Computed values

According to harmonic transition-state theory on RPBE//rev-vdW-DF2, the reaction CH3* + O* → CH2* + OH* on Ru(10-11) has a log10 of the forward reaction rate per site in s⁻¹ at unit coverages and 200 °C of -1.1, a log10 of the forward reaction rate per site in s⁻¹ at unit coverages and 300 °C of 1.4, a log10 of the forward reaction rate per site in s⁻¹ at unit coverages and 400 °C of 3.1 and a log10 of the reverse rate coefficient in s⁻¹ per surface site at 300 °C, for unit coverages of the reacting species of 4.4.
According to harmonic transition-state theory on RPBE//rev-vdW-DF2, CH$_{3}$CH$_{2}$OH* → CH$_{3}$CHOH* + H* on Mo(110) already carrying 5.3 × 10¹⁴ Br adatoms/cm² (1.12 nm² cell) (remark: the layer rearranges into a higher form than its reference, and a lower one may exist; the barrier may be too high, as the path starts above the reactants' lowest state) has a log10 of the forward rate coefficient in s⁻¹ at 200 °C of -0.5, a log10 of the forward rate coefficient in s⁻¹ at 300 °C of 1.6, a log10 of the forward rate coefficient in s⁻¹ at 400 °C of 3.1 and a log10 of the reverse rate coefficient in s⁻¹ per surface site at 300 °C, for unit coverages of the reacting species of 6.8.